Within r2SCAN, a neutral vanadium vacancy in AgVF<sub>6</sub> in R-3 (32-atom simulation cell, with respect to the elemental phases) is found to have an E<sub>f</sub> of 16.08 eV.
A neutral S vacancy in a sheet of WSTe (36-atom cell, from the pure elements) was studied in MS0 (remark: doubtful: it includes the strain energy of another functional's geometry), where its E<sub>f</sub> equals 2.96 eV.
A neutral Ga vacancy (site 3 of 6) in Ga6NAs4Sb in Cm (36-atom cell, from the pure elements) was studied in r2SCAN+SOC (remark: doubtful: it includes the strain energy of another functional's geometry), where its E<sub>f</sub> equals 1.82 eV.
Within LDA, a neutral As-on-In antisite (site 3 of 4) in In4AlP2As3 in Imm2 (30-atom cell, from the pure elements) (remark: doubtful: it includes the strain energy of another functional's geometry) is found to have an E<sub>f</sub> of 1.83 eV.